La2O(CO3)2 in P42/m was studied in r²SCAN+rVV10, where its average volume per atom equals 17.8 Å^3/atom.
Cs2NaFe2Co10As36 in P-3 was studied in DFT (r2SCAN) (remark: the magnetic order is undecided), where its largest atom-resolved magnetic moment equals 0.10 μB, its μ_0M_s equals 0.01 T, its absolute DOS spin polarization at E_F equals 58 % and its magnetic energy difference ΔE = E_other − E_FM (lowest-energy other order) equals 1 meV per magnetic atom.
Al2Si2Te7 in C2 was studied in DFT (r2SCAN), where its ΔH_f equals -0.28 eV/atom.
Fe3GaSe2 in P63/mmc was studied in DFT (r2SCAN) (remark: the magnetic order is undecided), where its largest atom-resolved magnetic moment equals 3.14 μB, its μ_0M_s equals 0.88 T, its absolute DOS spin polarization at E_F equals 69 % and its magnetic energy difference ΔE = E_other − E_FM (lowest-energy other order) equals 0.0 meV per magnetic atom.